ScHfTaO6 (P4_2nm) | BEEF-vdW (remark: doubtful) | effective mass of electrons: 1.58 m_0
Cd2HgSSe2 (Cmc2_1) | TASK | effective mass of electrons: 0.13 m_0
ScY2AlN4 (I-4) | DFT (PBEsol) | effective mass of electrons: 1.74 m_0
NaAlSnSe4 (I-4) | DFT (LDA) | effective mass of electrons: 0.26 m_0
RbPSSe2 (Immm) | DFT (PBEsol) (remark: doubtful) | effective mass of electrons: 0.58 m_0
MgZrPbO5 (P-1) | DFT (r2SCAN) | effective mass of electrons: 0.45 m_0
Cs2KAlH6 (Fm-3m) | DFT (LDA) | effective mass of electrons: 0.36 m_0
Ga2PbBr6 (R3) | r²SCAN+D3(BJ) | effective mass of electrons: 0.52 m_0
K2PtF4 (P4/mmm) | DFT (PBEsol) (remark: doubtful) | effective mass of electrons: 2.08 m_0
RbMgBi (P4/nmm) | DFT (r2SCAN) | effective mass of electrons: 0.10 m_0
B3N2P (I-4m2) | PBEsol+D3(BJ) | effective mass of electrons: 0.42 m_0
InSb2GaAlAs5 (Cm) | DFT (r2SCAN) (remark: doubtful: the gap is so narrow that the bands may be inverted) | effective mass of electrons: 0.92 m_0